Calculated properties

r2SCAN+rVV10 gives the added Ga atom (originally bonded to 6 F) carrying 2 HCOO (the surface has 2 F fewer) on GaF₃(011̄2) plus one GaF₃ unit (2.01 nm² supercell) (remark: a state may be metastable) a Bader charge on Ga of 2.15 e, a Σq_Bader over the ligands of -1.26 e, an outward atomic displacement of Ga of 0.56 Å, a shortest bond distance from the Ga atom to the surface of 1.93 Å and a no. of Ga-surface bonds left of 2.